Compound & Symmetry & Functional & L* value & a* & Color parameter b* & CIELAB chroma C* \\
\hline
LaY5Rh6 & Immm & r²SCAN & 71 & 9 & 5 & 10 \\
TiCoRuGe & F$\bar{4}$3m, No. 216 & r²SCAN & 75 & -4 & -7 & 8 \\